Computed values

Calculations on the Ti-Fe-Ga compound TiFe4Ga (F-43m, #216) with r2SCAN yield a σ_abs/V for a small spherical nanoparticle in water at λ = 400–700 nm of 13 μm²/μm³ and a σ_abs/V for a small spherical nanoparticle in water at λ = 700–1350 nm of 4.2 μm²/μm³.